DFT results

CaAlCrO4 (Pnma) by DFT-r2SCAN -> formation energy from the elements -3.00 eV atom⁻¹
Ti₇F₂₇ (P1), (101) face by r2SCAN+U+rVV10 (remark: may be polar) -> surface energy 0.28 J/m2
Ni₆IrPd (Fm3̄m) by DFT-r2SCAN -> formation energy from the elements 0.02 eV atom⁻¹
TiV₂O₄ (Cmmm) by DFT-r2SCAN -> incompressibility 133 GPa
Ti₄N₅H (I4), (130) face by DFT-r2SCAN -> surface energy 1.34 J/m2
MnRhPdGa (P2₁/m) by DFT-r2SCAN -> incompressibility 174 GPa
BaSr₃In₂O₆Cl₂ (Pm) by r2SCAN+rVV10 -> formation energy from the elements -2.47 eV atom⁻¹
BiScO₄ (Pca2₁) by DFT-r2SCAN -> shear modulus 60 GPa, E 158 GPa